HSE06 run on Pb2GeSn (P3m1, No. 156), (0001) biaxial strain, ε_∥ = -2.4%, ε_⊥ = 0 finished: N(E) within ~0.2 eV of E_F = 0.104 states/eV per atom, energy relative to the unstrained structure = 12.62 meV/atom, half-trace of the in-plane stress tensor (compression negative) = -2.538 GPa
r2SCAN run on LaYBi2 (R-3m, No. 166), +0.5% biaxial strain parallel to (10-10) finished: N(E) within ~0.2 eV of E_F = 0.104 states/eV per atom, energy relative to the unstrained structure = 0.497 meV/atom, half-trace of the in-plane stress tensor (compression negative) = 0.468 GPa